aqueous [Sc(NH2OH)(H2O)6]³⁺ (capped octahedral, singlet, ligand bound by 1 O on N, protonated at amine N; ligand, in any protonation state: hydroxylamine) was studied in ωB97M-V/SMD//B3LYP-D4 with 12 explicit outer waters (remark: a structure keeps a stray imaginary mode), where its sum of IAO charges on the outer-shell water molecules equals 0.80 e.
Within ωB97M-V/SMD//B3LYP-D4 with 12 explicit outer waters, [Co(C2HO4)(H2O)5]⁺ dissolved in water (octahedral, quartet, ligand bound by 1 carboxyl O, protonated at carboxyl O; ligand, in any protonation state: oxalate) is found to have a sum of IAO charges on the outer-shell water molecules of 0.45 e.
Within ωB97M-V/SMD//B3LYP-D4 with 12 explicit outer waters, [WO2(C2O4)(OH)(H2O)]⁻(aq) (octahedral, singlet, ligand bound by 2 carboxyl O; ligand, in any protonation state: oxalate) (remark: a structure keeps a stray imaginary mode) is found to have a sum of IAO charges on the outer-shell water molecules of -0.05 e.
Within ωB97M-V/SMD//B3LYP-D4 with 12 explicit outer waters, the [Ga(C6H4O2)(OH)(H2O)3] species in an aqueous medium (octahedral, singlet, ligand bound by 2 phenolic O; ligand, in any protonation state: catecholate) is found to have a sum of IAO charges on the outer-shell water molecules of -0.01 e.
Within ωB97M-V/SMD//B3LYP-D4 with 12 explicit outer waters, aqueous [Ni(C2H3N3)(H2O)5]²⁺ (octahedral, triplet, ligand bound by 1 ring N, protonated at ring N; ligand, in any protonation state: 1,2,3-triazole) is found to have a sum of IAO charges on the outer-shell water molecules of 0.42 e.
[Ru(NH3)3(H2O)3]²⁺ in aqueous solution (octahedral, singlet) was studied in ωB97M-V/SMD//B3LYP-D4 with 12 explicit outer waters, where its sum of IAO charges on the outer-shell water molecules equals 0.33 e.
Within ωB97M-V/SMD//B3LYP-D4 with 12 explicit outer waters, [NiBr(H2O)5]⁺ dissolved in water (octahedral, triplet) is found to have a sum of IAO charges on the outer-shell water molecules of 0.31 e.
aqueous [Ta(C4H5NO4)(OH)3] (octahedral, singlet, ligand bound by 1 amine N and 2 carboxyl O; ligand, in any protonation state: L-aspartate) was studied in ωB97M-V/SMD//B3LYP-D4 with 12 explicit outer waters, where its sum of IAO charges on the outer-shell water molecules equals 0.13 e.
Within ωB97M-V/SMD//B3LYP-D4 with 12 explicit outer waters, aqueous [Ta(C2H4O2)(OH)3(H2O)] (octahedral, singlet, ligand bound by 2 alcohol O; ligand, in any protonation state: ethylene glycol) is found to have a sum of IAO charges on the outer-shell water molecules of 0.05 e.
the [Al(C6H5O7)(H2O)3] species in an aqueous medium (octahedral, singlet, ligand bound by 1 alcohol O and 2 carboxyl O, protonated at carboxyl O; ligand, in any protonation state: citrate) was studied in ωB97M-V/SMD//B3LYP-D4 with 12 explicit outer waters, where its sum of IAO charges on the outer-shell water molecules equals 0.28 e.
aqueous [MoCl2(OH)(H2O)3] (octahedral, quartet) was studied in ωB97M-V/SMD//B3LYP-D4 with 12 explicit outer waters, where its sum of IAO charges on the outer-shell water molecules equals 0.17 e.
Within ωB97M-V/SMD//B3LYP-D4 with 12 explicit outer waters, [Ce(H2PO4)(H2O)7]²⁺ in aqueous solution (square antiprismatic, doublet, ligand bound by 1 phosphoryl O, protonated at phosphoryl O ×2; ligand, in any protonation state: phosphate) is found to have a sum of IAO charges on the outer-shell water molecules of 0.59 e.
the [Ni(C4H4O6)(H2O)5] species in an aqueous medium (octahedral, triplet, ligand bound by 1 carboxyl O, protonated at alcohol O ×2; ligand, in any protonation state: L-tartrate) was studied in ωB97M-V/SMD//B3LYP-D4 with 12 explicit outer waters, where its sum of IAO charges on the outer-shell water molecules equals 0.17 e.
Within ωB97M-V/SMD//B3LYP-D4 with 12 explicit outer waters, [Mn(C3H4N2)(H2O)5]²⁺ in aqueous solution (octahedral, sextet, ligand bound by 1 ring N, protonated at ring N; ligand, in any protonation state: pyrazole) is found to have a sum of IAO charges on the outer-shell water molecules of 0.51 e.
Within ωB97M-V/SMD//B3LYP-D4 with 12 explicit outer waters, aqueous [Fe(C4H5NO2)(OH)(H2O)4]²⁺ (octahedral, sextet, ligand bound by 1 carbonyl O, protonated at amide N; ligand, in any protonation state: succinimidate) is found to have a sum of IAO charges on the outer-shell water molecules of 0.58 e.
Within ωB97M-V/SMD//B3LYP-D4 with 12 explicit outer waters, [Zn(NO3)(H2O)5]⁺ dissolved in water (octahedral, singlet, ligand bound by 1 O; ligand, in any protonation state: nitrate) is found to have a sum of IAO charges on the outer-shell water molecules of 0.37 e.
Within ωB97M-V/SMD//B3LYP-D4 with 12 explicit outer waters, the [VF3(OH)(H2O)2] species in an aqueous medium (octahedral, doublet) (remark: a species often fell apart among outer waters) is found to have a sum of IAO charges on the outer-shell water molecules of 0.27 e.
Within ωB97M-V/SMD//B3LYP-D4 with 12 explicit outer waters, [SiF5(OH)]²⁻(aq) (octahedral, singlet) is found to have a sum of IAO charges on the outer-shell water molecules of -0.40 e.
Within ωB97M-V/SMD//B3LYP-D4 with 12 explicit outer waters, the [Ta(O2)(OH)3(H2O)2] species in an aqueous medium (pentagonal bipyramidal, singlet, ligand bound by 2 O; ligand, in any protonation state: peroxide) is found to have a sum of IAO charges on the outer-shell water molecules of 0.10 e.
Within ωB97M-V/SMD//B3LYP-D4 with 12 explicit outer waters, the [Ni(C7H3NO4)(H2O)3] species in an aqueous medium (octahedral, triplet, ligand bound by 2 carboxyl O and 1 ring N; ligand, in any protonation state: dipicolinate) is found to have a sum of IAO charges on the outer-shell water molecules of 0.13 e.
aqueous [Al(C2H3O3)(H2O)4]²⁺ (octahedral, singlet, ligand bound by 1 alcohol OH and 1 carboxyl O, protonated at coordinated alcohol O; ligand, in any protonation state: glycolate) was studied in ωB97M-V/SMD//B3LYP-D4 with 12 explicit outer waters, where its sum of IAO charges on the outer-shell water molecules equals 0.76 e.
Within ωB97M-V/SMD//B3LYP-D4 with 12 explicit outer waters, [Hf(C2H3O2)(OH)4(H2O)]⁻(aq) (octahedral, singlet, ligand bound by 1 carboxyl O; ligand, in any protonation state: acetate) is found to have a sum of IAO charges on the outer-shell water molecules of -0.38 e.
Within ωB97M-V/SMD//B3LYP-D4 with 12 explicit outer waters, aqueous [Ga(C5HF6O2)(H2O)4]²⁺ (octahedral, singlet, ligand bound by 2 carbonyl O; ligand, in any protonation state: hexafluoroacetylacetonate) is found to have a sum of IAO charges on the outer-shell water molecules of 0.69 e.
Within ωB97M-V/SMD//B3LYP-D4 with 12 explicit outer waters, the [InCl3(H2O)3] species in an aqueous medium (octahedral, singlet) is found to have a sum of IAO charges on the outer-shell water molecules of 0.24 e.
[NiCl2(H2O)4]⁺ dissolved in water (octahedral, doublet) was studied in ωB97M-V/SMD//B3LYP-D4 with 12 explicit outer waters, where its sum of IAO charges on the outer-shell water molecules equals 0.45 e.
Within ωB97M-V/SMD//B3LYP-D4 with 12 explicit outer waters, [Cu(NH2OH)(H2O)5]²⁺ in aqueous solution (octahedral, doublet, ligand bound by 1 amine N, protonated at O on N; ligand, in any protonation state: hydroxylamine) is found to have a sum of IAO charges on the outer-shell water molecules of 0.53 e.
[Ti(C4H3O6)(OH)2(H2O)]⁻(aq) (octahedral, singlet, ligand bound by 1 alcohol O and 2 carboxyl O, protonated at alcohol O; ligand, in any protonation state: L-tartrate) was studied in ωB97M-V/SMD//B3LYP-D4 with 12 explicit outer waters, where its sum of IAO charges on the outer-shell water molecules equals -0.11 e.
Within ωB97M-V/SMD//B3LYP-D4 with 12 explicit outer waters, [Ni(C2H7NO)2(H2O)2]²⁺ in aqueous solution (octahedral, triplet, ligand bound by 2 alcohol OH and 2 amine N, protonated at coordinated alcohol O ×2; ligand, in any protonation state: ethanolamine) is found to have a sum of IAO charges on the outer-shell water molecules of 0.31 e.
Within ωB97M-V/SMD//B3LYP-D4 with 12 explicit outer waters, aqueous [Zn(C6H6O7)(H2O)3] (octahedral, singlet, ligand bound by 1 alcohol OH and 2 carboxyl O, protonated at carboxyl O and coordinated alcohol O; ligand, in any protonation state: citrate) is found to have a sum of IAO charges on the outer-shell water molecules of 0.10 e.
[Ti(C5H7O2)(OH)(H2O)3]²⁺ in aqueous solution (octahedral, singlet, ligand bound by 2 carbonyl O; ligand, in any protonation state: acetylacetonate) was studied in ωB97M-V/SMD//B3LYP-D4 with 12 explicit outer waters, where its sum of IAO charges on the outer-shell water molecules equals 0.64 e.
Within ωB97M-V/SMD//B3LYP-D4 with 12 explicit outer waters, [Fe(C2O4)(H2O)4]⁺ dissolved in water (octahedral, sextet, ligand bound by 2 carboxyl O; ligand, in any protonation state: oxalate) is found to have a sum of IAO charges on the outer-shell water molecules of 0.52 e.
Within ωB97M-V/SMD//B3LYP-D4 with 12 explicit outer waters, [Al(HSO4)(H2O)5]²⁺ in aqueous solution (octahedral, singlet, ligand bound by 1 sulfuryl O, protonated at sulfuryl O; ligand, in any protonation state: sulfate) (remark: a species often fell apart among outer waters) is found to have a sum of IAO charges on the outer-shell water molecules of 0.91 e.